First-principles data

At the transition-state theory on r2SCAN+rVV10 level, the reaction Ru(C6H6)(chd) → C12H13Ru* + H* (by C-H scission; Ru(C6H6)(chd) = (benzene)(1,3-cyclohexadiene)ruthenium) on Ru(0001) (clean surface) (at a gas pressure of 10 Pa, in a 1.01 nm² simulation cell) (remark: this method missed its lab check on sticking probabilities; assumes that the H is carried off; crowded by its periodic images; the adsorbed molecule has a nearly broken bond) shows a log10 of the net rate per site in s⁻¹ at 150 °C, ignoring competing reactions of 4.1, a log10 of the net rate per site in s⁻¹ at 250 °C, ignoring competing reactions of 4.2, a log10 of the net rate per site in s⁻¹ at 350 °C, ignoring competing reactions of 4.1 and a log10 of the net rate per site in s⁻¹ at 450 °C, ignoring competing reactions of 4.1.
According to PBE0-D3(BJ)//ωB97X-D3(BJ), the reaction RuCl₃(NH₂)(g) + e⁻ → RuCl₃⁻(g) + NH₂⁺(g) + e⁻ (remark: not checked against measurements) has a thermodynamic threshold energy at 0 K of 9.90 eV.
At the harmonic transition-state theory on optB88-vdW//rev-vdW-DF2 level, the reaction ScCl$_3$* + AlH$_2$* → AlH$_2$Cl* + ScCl$_2$* on the Al/Sc-terminated Al$_3$Sc(111) surface (remark: the same calculation in rev-vdW-DF2 missed its lab check on barriers; the saddle is only one stage's, and another may be higher; DFT didn't follow the whole path) shows a base-10 logarithm of the per-site forward rate constant in s⁻¹ at 200 °C and unit coverages of 2.3, a base-10 logarithm of the per-site forward rate constant in s⁻¹ at 300 °C and unit coverages of 4.3, a base-10 logarithm of the per-site forward rate constant in s⁻¹ at 400 °C and unit coverages of 5.6 and a log10(k$_{rev}$/s⁻¹) at 300 °C, per site at unit coverages of 13.1.
According to ωB97M-V without VV10//ωB97X-D3(BJ), gaseous SnF(NH2) (name: amidofluorotin) has a dipole moment of 2.93 D.
According to DFT (PBEsol), randomly located hydrogen interstitial defects (H_i) in WSi$_2$ (tungsten disilicide) (I4/mmm) (12.2 for every 100 atomic sites of the perfect crystal) has a N(E$_F$) of 0.23 states/(eV atom).
At the B2GP-PLYP-D3(BJ)//ωB97X-D3(BJ) level, electron-impact polar dissociation of OF gas to F⁻ + O⁺ (remark: not checked against measurements) shows a thermodynamic threshold energy at 0 K of 12.32 eV.
At the PBEsol ΔSCF on r2SCAN geometries level, N-site O in AlN (aluminum nitride) (charge -1, atom: Al with 1 O at 1.74 Å and 3 N at 1.87 to 1.89 Å, 1.7 Å from the defect) (remark: such values missed their lab check, which had only other elements) shows an Al 2p core-level shift (CLS) referenced to the ideal bulk crystal of -0.39 eV.
According to r2SCAN meta-GGA, an O atom (bonded to 3 In; 2.77 Å from the defect) at an O vacancy holding two H (charge +2; as one H on metal and a hydroxyl; the missing O was bonded to 1 In, 1 Ga and 1 Zn; nearest metals Zn at 1.9 Å, In at 2.1 Å, Ga at 2.7 Å, Zn at 3.4 Å and Zn at 3.4 Å) in InGaZnO$_4$ (amorphous, low density, 5.53 g/cm³) (remark: not checked against measurements; a learned potential made the glass; without the cell's charged background, about 0.2 eV higher per unit of positive charge; with the core hole its sign may differ) has an O 1s XPS binding energy shift (initial-state approximation) referenced to the mean of all O sites in the defect-free film of 0.08 eV and an initial-state O 1s core-level binding energy shift relative to the same atom in the defect-free structure of 0.16 eV.
According to HSE06 (partly with r2SCAN force constants) + T-matrix and Boltzmann transport, an Al interstitial defect in cubic diamond (carbon) (q = +2, S = 1/2, n$_{def}$ = 1 × 10²⁰ cm⁻³, T = 300 K, RTA solution, no scattering by free electrons or holes) (remark: the same calculation in r2SCAN missed its lab check on dopants that give free carriers; leaves out scattering by the defect's spin or reorientation; from a small supercell, whose images affect the defect strongly) has a phonon frequency at 50% thermal conductivity accumulation of 4.5 THz and a phonon mean free path (MFP) at which cumulative κ reaches 50% of the total of 2900 nm.
According to HSE06 ΔSCF on r2SCAN+rVV10 geometries, a C atom (bonded to 3 H and O) of intact adsorbed MeOH on dried a-SiO$_2$ with strained, exposed Si atoms and 1.4 free OH groups per nm² (coverage 0.69 × 10¹⁴ cm⁻²) (remark: its lab check passed, but had no case like this; one small patch, and a learned potential made the glass; the surface is metastable, as it has a lower form) has a C 1s core-level binding energy (CLBE, from the surface's pre-adsorption vacuum level, aligned to one measured peak) of 293.83 eV.
At the r2SCAN meta-GGA level, Zr-site La in ZrSiO$_4$ (zirconium orthosilicate) (I4$_1$/amd) (most stable configuration of each charge state) (remark: not checked against measurements) shows a defect relaxation volume in charge state -1 at E$_F$ = E$_{VBM}$ of 17.7 Å3, a relaxation volume at charge -1, Fermi level at the bottom of the conduction band of 13.2 Å3, a biaxial strain coefficient of the formation energy ((001) plane, tensile strain positive) in charge state -1, Fermi energy at the valence-band maximum of -316 meV/% and a slope of defect formation energy vs. tensile strain, uniaxial stress along [100], charge -1, Fermi level at the valence band edge of -151 meV/%.
At the HSE06+rVV10 on r2SCAN+rVV10 geometries level, one Mo atom on a free-standing 1H-MoS$_2$ monolayer with an S tetravacancy, two adjacent sites vacant in both the top and bottom faces (remark: the same calculation in r2SCAN+rVV10 missed its lab check) shows a binding energy at the global-minimum site with respect to the free atom, positive if bound of 5.04 eV and a most favourable site energy, adatom on the perfect sheet taken as zero of -3.83 eV.
According to PBE0-D3(BJ), gaseous YPhCl2 has a central-atom-to-ligand Y-C distance of 2.265 Å, a central-atom-to-ligand Y-Cl distance of 2.452 Å, an IAO atomic charge at the Y center of 1.27 e and a QTAIM charge on the central Y of 2.10 e.
According to r2SCAN with half a core hole, an O atom (neighbours Ga at 1.87 Å (which has 4 O), Zn at 1.96 Å (4 O), Zn at 1.99 Å (4 O), Zn at 2.12 Å (4 O); 3.94 Å from the defect) at an O vacancy (charge +2; the missing O was bonded to 2 In and 2 Zn; nearest metals In at 2.0 Å, Zn at 2.4 Å, In at 2.5 Å, Zn at 3.2 Å and Zn at 3.3 Å) in amorphous In-Ga-Zn oxide (In:Ga:Zn = 1:1:2) (1 eV broadening, energy scale calibrated to ZnO's measured peak) (remark: such values missed their lab check; a learned potential made the glass; includes a lasting rearrangement of the glass) has an oxygen K-edge photoabsorption onset (defined by σ reaching 0.25 Mb) of 532.64 eV, an O K-edge XAS centroid (528–548 eV) of 538.73 eV and an O K-edge absorption peak energy (single peak) of 537.2 eV.
At the r2SCAN+rVV10 level, wurtzite-structure ZnO containing 16.7 at.% lithium and 16.7 at.% scandium relative to total cations (fully relaxed, single Zn$_{32}$Li$_8$Sc$_8$O$_{48}$ SQS) shows an effective CN of O of 4.0 and a mean bond length of oxygen atoms of 1.979 Å.
According to r2SCAN+rVV10, one tin atom on an unsupported hexagonal BN monolayer with a 21.8° tilt boundary of five- and seven-membered rings, with N-N bonds (adsorbed from above) (remark: this method missed its lab check) has a z − z$_{mid}$, with z$_{mid}$ the mid-plane of the sheet of 2.12 Å.
According to r2SCAN on HSE06 geometries, a vacancy of In in zinc-blende InP (F-43m) (charge -1, spin 1, about C2v symmetry, nucleus: P with 4 In at 2.56 to 2.57 Å, 4.09 Å from the atom with the most spin, mean of 4 alike) (remark: a lower, rearranged state exists; the ground state is unsure; the isotropic part lacks core polarization) has an isotropic hfcc a(³¹P) of 18.9 MHz and a ³¹P anisotropic hyperfine coupling constant b (A∥ = a + 2b) of 8.20 MHz.
At the HSE06 on r2SCAN geometries level, a Zn atom (bonded to 3 O; 3.24 Å from the defect) at interstitial H (charge +1; as a hydroxyl; nearest metals Ga at 2.4 Å, In at 2.6 Å, In at 2.7 Å, In at 2.8 Å and In at 3.1 Å) in amorphous In-Ga-Zn oxide (In:Ga:Zn = 2:1:3) (remark: such values missed their lab check; a learned potential made the glass) shows a zinc-67 quadrupolar coupling C_Q of 55.1 MHz.
According to scalar-relativistic r2SCAN, an isolated neutral Te–Re atom pair (lowest state identified, spin-unrestricted SCF) (remark: spin-contaminated, so the true ground state's may differ) has a difference between the numbers of majority- and minority-spin electrons at 0.45 Å of 1 and a difference between the numbers of majority- and minority-spin electrons at 0.5 Å of 1.
At the scalar-relativistic r2SCAN level, an isolated neutral He–Sb atom pair (lowest state identified, spin-unrestricted SCF) shows an expectation value of S² at a separation of 2.4 Å of 3.75, an expectation value of S² at a separation of 2.6 Å of 3.75, an expectation value of S² at a separation of 2.8 Å of 3.75, an expectation value of S² at a separation of 3 Å of 3.75 and an expectation value of S² at a separation of 3.25 Å of 3.75.
According to harmonic transition-state theory on optB88-vdW//rev-vdW-DF2, loss of the last ligand from Al(N(CH$_3$)$_2$)* to form Al* and N(CH$_3$)$_2$* on W(110) (remark: the same calculation in rev-vdW-DF2 missed its lab check on barriers) has a base-10 logarithm of the forward reaction rate constant in s⁻¹ at 200 °C of 7.3, a base-10 logarithm of the forward reaction rate constant in s⁻¹ at 300 °C of 8.3, a base-10 logarithm of the forward reaction rate constant in s⁻¹ at 400 °C of 9.0 and a log10(k$_{rev}$/s⁻¹) at 300 °C, per site at unit coverages of 7.4.
According to LAK + Boltzmann transport with a constant relaxation time, CaRh$_3$B$_2$ (P6/mmm) (structure optimized with r2SCAN) (remark: the same calculation in r2SCAN missed its lab check on Hall coefficients for a constant mean free path; a component's sign depends on the scattering that is assumed) has a 295 K ordinary Hall coeff. (low field, B along a, − for electrons, + for holes) of 4.07 ×10⁻¹⁰ m³/C, a low-field ordinary Hall coefficient R$_H$ at 295 K for B ∥ c of 4.18 ×10⁻¹⁰ m³/C and an ordinary ⟨R$_H$⟩ (295 K, B → 0, orientation average) of 4.11 ×10⁻¹⁰ m³/C.
According to r2SCAN+rVV10, the band of the scissor of NH2 bonded to Si (6 modes per cell) at the reacting site after the step N-MoF5* + N2H4 → N-MoF4(NHNH2)* + HF (earlier: MoF6 binds at N-H and loses F as HF; one surface proton had also moved) on β-Si$_3$N$_4$(0001) with 6.0 NH$_2$/nm² and 6.0 NH/nm² (1.5 nm² supercell) (remark: not checked against measurements; the product may have lower forms) has an I$_{IR}$ per cell (E ⊥ surface) of 110 km/mol.
At the r2SCAN meta-GGA level, an O atom (bonded to 4 In; 3.26 Å from the defect) (the higher in shift of 2 such) at an O vacancy (charge +2; the missing O was bonded to 4 In; nearest metals In at 2.2 Å, In at 2.5 Å, In at 2.9 Å, In at 3.0 Å and In at 3.6 Å) in non-crystalline In$_2$O$_3$ (remark: not checked against measurements; a learned potential made the glass; without the cell's charged background, about 0.2 eV higher per unit of positive charge; with the core hole its sign may differ) shows an O 1s XPS binding energy shift (initial-state approximation) referenced to the mean of all O sites in the defect-free film of 0.23 eV and an initial-state O 1s core-level binding energy shift relative to the same atom in the defect-free structure of -0.02 eV.
According to harmonic transition-state theory on RPBE//rev-vdW-DF2, the elementary step CH$_3$C(C)(CH$_3$)NH$_2$* + * → CH$_3$C(CH$_3$)NH$_2$* + C* on Rh(111) (remark: the barrier may be too low, as DFT didn't follow the whole path) has a base-10 logarithm of the forward reaction rate constant in s⁻¹ at 200 °C of 5.3, a base-10 logarithm of the forward reaction rate constant in s⁻¹ at 300 °C of 6.9, a base-10 logarithm of the forward reaction rate constant in s⁻¹ at 400 °C of 8.0 and a log10(k$_{rev}$/s⁻¹) at 300 °C, per site at unit coverages of 10.5.
According to DFT (PBEsol), BaZrO$_3$ crystallized in a perovskite lattice ((110) film at -2% biaxial strain, space group Imma, pseudocubic axes a ≤ b) (remark: the same calculation in PBEsol on the r2SCAN+rVV10 structure missed its lab check) has an optical dielectric constant ε$_{opt}$ (E ∥ a) of 4.98, an ε$_∞$ along b of 4.98 and a high-frequency dielectric constant along c of 4.94.
According to rev-vdW-DF2//r2SCAN+rVV10, the reaction SiH4(g) + Cl* → H* + SiH3Cl(g) (exchange with a surface group; the two bonds swap partners) at a surface Ge atom on Cl-covered Ge(110) (1.36 nm² cell) (remark: not checked against measurements; includes the strain of a crowded layer) has a precursor-state adsorption energy before reaction (negative = bound) of -0.27 eV, a reaction energy with both reactants and products at infinite separation of -0.64 eV, a reaction energy ΔE, separated reactants → adsorbed products (before desorption) of -0.89 eV and a desorption energy E$_{des}$ (gaseous product) of 0.25 eV.
At the r2SCAN meta-GGA level, the 54 Zn atoms in amorphous ternary oxide containing indium and zinc in a mole ratio of 1 to 3 (non-defective cell, melt-quench realization 1) (remark: such values missed their lab check; a learned potential made the glass) shows a mean absolute ⁶⁷Zn NQCC (C_Q) over all Zn nuclei of 20.8 MHz, a magnitude of the ⁶⁷Zn quadrupole coupling constant C_Q averaged over the 48 atoms with 4 O nearest neighbors of 20.9 MHz and a magnitude of the ⁶⁷Zn quadrupole coupling constant C_Q averaged over the 5 atoms with 5 O nearest neighbors of 13.4 MHz.
At the DFT (PBEsol) level, wurtzite-phase GaN ((0001) thin film, +3% epitaxial strain, lowest unconstrained path found for ferroelectric switching of 48 f.u.) (remark: not checked against measurements) shows an activation barrier for ferroelectric switching of 101.2 meV per formula unit.
At the rev-vdW-DF2 level, the reaction Ta(N(CH3)2)4(NH2)* → Ta(HN(CH3)2)(N(CH3)2)3(NH)* on N-terminated ε-TaN(10-11) (remark: this method missed its lab check) shows a forward activation barrier from the adsorbed reactant of 1.04 eV.
According to ωB97M-V/C-PCM//B3LYP-D4, the aqueous cleavage of the Si-O bond of Si(NH2)(OH)2-OSiH3 (a cluster model of silicon oxynitride) by HF2⁻ (3 further explicit waters, etchant at 1 mol/L, an alternative to the lowest path found, associative path) (remark: this method missed its lab check) has a maximum Gibbs energy rise from the reactants or any minimum to a later transition state at 25 °C of 65.8 kJ mol⁻¹.
At the ωB97M-V//ωB97X-D3(BJ) level, the gas-phase dissociative ionization e⁻ + Mg(NH2)(OiPr) → Mg(OiPr) + NH2⁺ + 2 e⁻ (remark: not checked against measurements) shows a thermodynamic threshold energy at 0 K of 14.73 eV.